r2SCAN run on orthorhombic Rh2PtSn2 (#36) finished: formation energy = -0.40 eV/atom
r2SCAN+rVV10 run on C26H30Cu2N4O10 (P-1) finished: mean spins with what they induce (Cu) = 1 μB
r2SCAN run on tetragonal Ca2ScPd3 (#123) finished: mean Bader charge (Ca) = 1.32 e, mean Bader charge (Sc) = 1.61 e, mean Bader charge (Pd) = -1.42 e
r2SCAN run on orthorhombic Ca2Mg5Zn4 (#71) finished: resistivity times mean free path along worst axis = 19.4 ×10⁻¹⁶ Ω m²
r2SCAN run on Hf2MoRu (P4/mmm) finished: interband ε2 (3 eV) = 18, interband ε2 (5 eV) = 11
r2SCAN+rVV10 run on C6H8CaN2O8S2 (P-1) finished: hole mass (along a) = 7.2 m_e
r2SCAN+rVV10 run on C6H3N5O6 (Pca21) finished: energy above hull = 751 meV/atom, cohesive energy = 4.71 eV/atom, density = 1.89 g/cm³
r2SCAN+rVV10 run on C2H6ClCuSe (P21/c) finished: mean electron effective mass = 1.70 m_e
r2SCAN+rVV10 run on monoclinic Tl2Ca3Br8 (#12) finished: mean Bader basin volume (Tl) = 33.5 Å³, mean Bader basin volume (Ca) = 13.7 Å³, mean Bader basin volume (Br) = 41.8 Å³
r2SCAN run on monoclinic LiPaTiO5 (#15) finished: computed least direct gap = 3.69 eV, computed band gap with spin-orbit coupling = 3.37 eV
r2SCAN run on Hf6RhBi2 (P-62m) finished: elastic constant (C11) = 204 GPa, elastic constant (C12) = 100 GPa, elastic constant (C13) = 81.2 GPa, elastic constant (C33) = 189 GPa, elastic constant (C44) = 79.8 GPa
r2SCAN+rVV10 run on hexagonal Sr6PdSb2 (#189) finished: plasma frequency = 1.25 eV, rms Fermi velocity = 2.38 ×10⁵ m/s, resistivity times mean free path = 90.4 ×10⁻¹⁶ Ω m², lowest plasma frequency = 0.44 eV, highest plasma frequency = 2.08 eV, resistivity times mean free path along best axis = 34.4 ×10⁻¹⁶ Ω m²